Simulation summary

Crystal & Space group & Functional & Calculated volume deformation potential of the minimum direct band gap [eV] & Bulk modulus [GPa] \\
\hline
silver indium aluminum telluride (AgInAl4Te8) & No. 5 & r2SCAN+rVV10 & -1.13 & 33.4 \\